With rVV10, we obtain for InSb₃STe₃Se₂ [Cm, #8] a mean electron effective mass of 0.20 electron masses.

Calculations on MgZn2Se3 [P3m1] with BEEF-vdW yield a mean electron effective mass of 0.12 electron masses.